DFT results

Formula, Symmetry, Case, Method, Remark, Highest spin moment of any atom [μ_B]
orthorhombic AlFeBi2O6, Pmm2, -, HSE06, not the ground state, 4.149
monoclinic VCu2NaF7, C2/m, -, r2SCAN, -, 1.860
rhombohedral Sc2BiTiO6, R32, under an applied pressure of 4 GPa, r2SCAN, -, 0.460
orthorhombic Cr4Ti4CN7, Amm2, -, PBEsol, doubtful, 2.215
rhombohedral Re15Eu2Ge2, R-3m, -, PBE+U, -, 6.610
monoclinic Al18Ni2Co5Ru, Cm, -, PBE, -, 0.000
MnSiN2, Pna21, -1% biaxial strain in the (010) plane, LAK, -, 4.285
trigonal HgMn2SeTe2, P3m1, -, PBEsol, not the ground state, 4.326